DFT results

trigonal copper mercury oxide CuHgO₂ [P3m1] by GGA-PBEsol (remark: without LO-TO splitting) => maximum zone-center phonon frequency (no LO-TO splitting) 542 1/cm
Pb2Si3C4Ge [R3m] by rev-vdW-DF2 => calculated VBM–CBM gap 0.00 eV
rhombohedral VOF (vanadium(III) oxyfluoride) [R3̄m] by LDA => density 5.211 g/cc, mean NN distance 2.041 Å, lattice constant a 3.327 Å, unit-cell parameter c 17.14 Å, closest interatomic contact involving vanadium 1.996 Å [measured: VOF (rutile, P42/mnm): density 4.46 g/cm³ (directly observed density)]
tetragonal hafnium tin oxide HfSn₃O₈ [P4̄2m] by optB88-vdW => conduction-band effective mass 0.24 m₀
monoclinic SnWS₂Se₂ [Cm] by LDA (remark: doubtful) => average DOS within approximately ±0.2 eV of the Fermi level 0.255 states/eV per atom
tetragonal ordered LiAgSe₀.₅Te₀.₅ [P4mm] by PBE+D3 => C13 25.78 GPa, C33 48.48 GPa, C44 7.45 GPa, Voigt-Reuss-Hill Poisson ratio ν_VRH 0.344, polycrystalline longitudinal sound velocity 2.978 km s⁻¹, polycrystalline transverse sound velocity 1.451 km s⁻¹
InSbTe₃, atomically thin sheet, under an in-plane biaxial strain of +0.8% by MS2 (remark: doubtful) => E_vac − E_CBM 4.97 eV
trigonal cadmium gallium hafnium oxide CdGa₂HfO₆ [P3̄m1] by PBE+D3(BJ) => conduction-band effective mass 0.30 m₀
orthorhombic K₂AgBi intermetallic [Cmcm], uniaxial strain ε = +1.5% along [100] by GGA-PBEsol => conduction-band effective mass 0.16 m₀
cubic SRO [Pm3̄m] by GGA-PBE => magnetic moment per atom 0.38 Bohr magnetons per atom [measured: SrRuO3 (orthorhombic): saturation moment per atom 0.28 μB (low temperature)]
rhombohedral ordered AlP₀.₂As₀.₈ [R3m] by SevenNet-0+D3(BJ) (machine-learned potential) => softest optical mode frequency at q = 0 (negative if unstable) 52.03 1/cm
zinc-blende magnesium sulfide, uniaxial strain ε = +0.75% along [111] by SevenNet-0+D3(BJ) (machine-learned potential) => total energy per atom referenced to zero strain 0.312 meV per atom, uniaxial stress σ (positive in tension) 0.607 GPa
MgV7O12 [P1] by PBE+U => magnetic moment per atom 0.15 Bohr magnetons per atom
ZnIn6GeN8 [P3m1], +1.12% shear strain between [1-100] and [0001] by HSE06 => calculated VBM–CBM gap 0.58 eV
rhombohedral ordered InGa₀.₅Al₀.₅Se₃ [R3] by GGA-PBE => mean atomic volume 24.1 Å^3/atom
trigonal hafnium titanium tantalum silicide Hf₄TiTa₅Si₆ [P3] by GGA-PBE (remark: doubtful: it includes the strain energy of another functional's geometry) => formation energy from the elements -0.64 eV per atom